Calculated properties

Hf2SSeTe2 in P3m1, no. 156, arsenic substituting for sulfur (As_S), 1 of 4 replaced
functional: optB88-vdW
remark: doubtful: it includes the strain energy of another functional's geometry
substitution energy: 2.2 eV

CoNi2Si6 in Immm, no. 71, arsenic substituting for silicon (As_Si) (next to 2 Co and 2 Ni), 1 of 24 replaced
functional: DFT-PBEsol
substitution energy: 1.1 eV

LaYAl2O6 in R32, no. 155, cadmium substituting for aluminum (Cd_Al), 1 of 8 replaced
functional: DFT (LDA)
remark: doubtful: it includes the strain energy of another functional's geometry
substitution energy: 8.8 eV

WMoS2Te2 in P-6m2, Nb substituting for Mo, 1 in 4
functional: PET-OMat-S+D3(BJ) (machine-learned potential)
substitution energy: -1.2 eV

LaCu2 in P6/mmm, no. 191, yttrium substituting for lanthanum (Y_La), 1 of 12 replaced
functional: MACE-MPA-0 (machine-learned potential)
substitution energy: 0.0 eV

ordered Cd0.5Zn0.5S in P-4m2, no. 115, bismuth substituting for cadmium (Bi_Cd), -1.5% (001) epitaxial strain, dopant fraction 1/8
functional: PBE+D3
remark: doubtful: it includes the strain energy of another functional's geometry
substitution energy: 2.6 eV

ordered Ge0.25Si0.75C in P3m1, no. 156, arsenic substituting for carbon (As_C) (site 4 of 4), 1 of 16 replaced
functional: DFT-PBE
substitution energy: 3.6 eV

rhombohedral alite (tricalcium silicate), nitrogen substituting for oxygen (N_O) (site 1 of 9), 1 of 15 replaced
functional: SevenNet-l3i5 (machine-learned potential)
substitution energy: 5.4 eV

ordered MgSe0.4Te0.6 in C2/m, no. 12, indium substituting for magnesium (In_Mg) (site 3 of 3), 1 of 15 replaced
functional: DFT-r2SCAN
substitution energy: 1.9 eV

boron arsenide in P63/mmc, no. 194, silicon substituting for arsenic (Si_As), 1 of 24 replaced
functional: DFT (LDA)
substitution energy: 0.7 eV

PdSi in P213, As substituting for Si, 1 in 16
functional: optB88-vdW
remark: doubtful: it includes the strain energy of another functional's geometry
substitution energy: 0.3 eV

HfZrGe2O8 in I-4, no. 82, aluminum substituting for germanium (Al_Ge) (site 2 of 2), 1 of 4 replaced
functional: DFT-r2SCAN
remark: doubtful: it includes the strain energy of another functional's geometry
substitution energy: -1.2 eV

Cs2SeBr6 in Fm-3m, Ba substituting for Cs, 1 in 8
functional: PET-MAD-S 1.6 (machine-learned potential)
substitution energy: -2.3 eV

MoTaS3Se in P3m1, no. 156, arsenic substituting for selenium (As_Se), 1 of 4 replaced
functional: r2SCAN+rVV10
remark: doubtful: it includes the strain energy of another functional's geometry
substitution energy: 1.7 eV

CoSbS in P213, P substituting for S, 1 in 8
functional: rSCAN
remark: doubtful: it includes the strain energy of another functional's geometry
substitution energy: 1.0 eV

ε-ZrH2 in I4/mmm, N substituting for H, 1 in 32
functional: DFT-PBEsol
substitution energy: -1.2 eV

SnGeSi in P3m1, no. 156, indium substituting for germanium (In_Ge) (next to 1 Ge and 3 Sn), 1 of 8 replaced
functional: PBEsol+D3(BJ)
remark: doubtful: it includes the strain energy of another functional's geometry
substitution energy: 0.7 eV

SnGeSi4 in Cm, no. 8, indium substituting for silicon (In_Si) (site 3 of 8), 1 of 24 replaced
functional: PET-OMat-S (machine-learned potential)
substitution energy: 0.8 eV

LaY2N3 in P-3m1, no. 164, oxygen substituting for nitrogen (O_N) (next to 3 La and 3 Y), 1 of 12 replaced
functional: DFT-PBE
remark: doubtful: it includes the strain energy of another functional's geometry
substitution energy: -3.6 eV

ordered MgS0.5Se0.5 in R3m, no. 160, chlorine substituting for selenium (Cl_Se) (site 1 of 2), 1 of 8 replaced
functional: PET-OMAD-S+D3(BJ) (machine-learned potential)
substitution energy: -0.1 eV

BaSrIn2O5 in Cc, no. 9, yttrium substituting for barium (Y_Ba), 1 of 4 replaced
functional: r2SCAN+rVV10+SOC
remark: doubtful: it includes the strain energy of another functional's geometry
substitution energy: -0.5 eV

Zr2Ti2CN3 in R-3m, no. 166, fluorine substituting for nitrogen (F_N) (next to 3 Ti and 3 Zr), 1 of 12 replaced
functional: DFT-r2SCAN
substitution energy: -0.4 eV

ordered Sn0.25Ge0.75 in R3m, no. 160, silicon substituting for germanium (Si_Ge) (next to 4 Ge), in-plane biaxial strain of +0.5%, (0001) orientation (pseudocubic {111}), 1-in-21 substitution
functional: DFT-PBEsol
substitution energy: 0.1 eV

MgLaGa in P31m, no. 157, tin substituting for magnesium (Sn_Mg), 1 of 9 replaced
functional: PET-OMat-S (machine-learned potential)
substitution energy: -0.6 eV

Ga3AsSb2 in P3m1, no. 156, selenium substituting for arsenic (Se_As), 1 of 4 replaced
functional: PBE+D3(BJ)
remark: doubtful: it includes the strain energy of another functional's geometry
substitution energy: 0.0 eV

MoSeTe in P-3m1, no. 164, arsenic substituting for selenium (As_Se), 1 of 8 replaced
functional: DFT-r2SCAN
remark: doubtful: it includes the strain energy of another functional's geometry
substitution energy: 1.3 eV

PbCdSe2 in R-3m, no. 166, bismuth substituting for lead (Bi_Pb), 1 of 7 replaced
functional: DFT-PBE
remark: doubtful: it includes the strain energy of another functional's geometry
substitution energy: 1.0 eV

Ti2NbAl9 in C2/m, no. 12, mercury substituting for aluminum (Hg_Al) (site 1 of 4), 1 of 18 replaced
functional: optB88-vdW
remark: doubtful: it includes the strain energy of another functional's geometry
substitution energy: 1.5 eV

GeSi2N4 in Cc, no. 9, bismuth substituting for germanium (Bi_Ge), 1 of 4 replaced
functional: DFT-PBEsol
substitution energy: 4.7 eV

ordered Al0.25In0.75As in P-43m, no. 215, cadmium substituting for aluminum (Cd_Al), 1 of 4 replaced
functional: DFT (LDA)
remark: doubtful: it includes the strain energy of another functional's geometry
substitution energy: 1.4 eV

ordered Ge0.25Si0.75 in C2/m, no. 12, gallium substituting for germanium (Ga_Ge), 1 of 8 replaced
functional: PET-OMAD-S (machine-learned potential)
substitution energy: 0.2 eV

ordered Mg0.75Zn0.25O in Pm-3m, no. 221, indium substituting for zinc (In_Zn), 1 of 4 replaced
functional: DFT-PBE
remark: doubtful
substitution energy: 2.2 eV